Bi2NiO6 [P42/mnm]
functional: HSE06
remark: with a line 99% as strong at 569 cm⁻¹
ν of the strongest IR band at the HSE06 level: 419 cm^-1

Y3CrO6 [R-3, #148]
functional: HSE06
remark: with a line 87% as strong at 365 cm⁻¹
ν of the strongest IR band at the HSE06 level: 448 cm^-1

BaCu2O3 [Cmmm]
functional: HSE06
remark: with a line 92% as strong at 535 cm⁻¹
ν of the strongest IR band at the HSE06 level: 441 cm^-1

Zn3BeS4 [I-42m, #121]
functional: HSE06
ν of the strongest IR band at the HSE06 level: 504 cm^-1
IR intensity of the strongest mode (HSE06): 1076 km/mol per formula unit
summed intensity of all IR-active modes per unit volume with the HSE06 hybrid functional: 19.95 km/mol per Å³
relative contribution of the most intense peak to the total infrared intensity at the HSE06 level: 37 %
maximum phonon frequency ω_max at Γ (HSE06, no NAC): 521 cm^-1

SrFeTeO6 [C2]
functional: HSE06
remark: with a line 91% as strong at 258 cm⁻¹
ν of the strongest IR band at the HSE06 level: 524 cm^-1

NiWO4 [P2/c, #13]
functional: HSE06
remark: with a line 95% as strong at 557 cm⁻¹
ν of the strongest IR band at the HSE06 level: 749 cm^-1

YCrO3 [Pnma, #62]
functional: HSE06
remark: with a line 96% as strong at 470 cm⁻¹
ν of the strongest IR band at the HSE06 level: 412 cm^-1

SrCaF4 [Cmc21, #36]
functional: HSE06
remark: with a line 80% as strong at 296 cm⁻¹
ν of the strongest IR band at the HSE06 level: 238 cm^-1

AgInGeS4 [I-4, #82]
functional: HSE06
ν of the strongest IR band at the HSE06 level: 307 cm^-1
IR intensity of the strongest mode (HSE06): 646 km/mol per formula unit
summed intensity of all IR-active modes per unit volume with the HSE06 hybrid functional: 10.90 km/mol per Å³
relative contribution of the most intense peak to the total infrared intensity at the HSE06 level: 34 %
maximum phonon frequency ω_max at Γ (HSE06, no NAC): 400 cm^-1

Ruddlesden–Popper Sr3Ti2O7 [I4/mmm]
functional: HSE06
ν of the strongest IR band at the HSE06 level: 85 cm^-1
IR intensity of the strongest mode (HSE06): 7786 km/mol per formula unit
summed intensity of all IR-active modes per unit volume with the HSE06 hybrid functional: 123.15 km/mol per Å³
relative contribution of the most intense peak to the total infrared intensity at the HSE06 level: 41 %
maximum phonon frequency ω_max at Γ (HSE06, no NAC): 699 cm^-1

Tb2SnSe4 [P2/m, #10]
functional: HSE06
ν of the strongest IR band at the HSE06 level: 117 cm^-1
IR intensity of the strongest mode (HSE06): 594 km/mol per formula unit
summed intensity of all IR-active modes per unit volume with the HSE06 hybrid functional: 12.37 km/mol per Å³
relative contribution of the most intense peak to the total infrared intensity at the HSE06 level: 23 %
maximum phonon frequency ω_max at Γ (HSE06, no NAC): 175 cm^-1